Task: estimate the r2SCAN meta-GGA result for F$_4$MoNa$_2$O$_2$ in P2$_1$/c.
Answer: bulk over shear modulus 1.94, longitudinal sound speed 3.73 km/s, transverse sound speed 2.06 km/s, mean sound speed 2.29 km/s, Debye temperature 283 K and minimum lattice thermal conductivity 0.75 W/(m K)

Task: estimate the r2SCAN+U result for F$_8$Mn$_2$Sn in C2/m.
Answer: electron mass (at 11° from the normal to the bc plane) 0.55 m_e and electron mass (across that direction) 0.61 m_e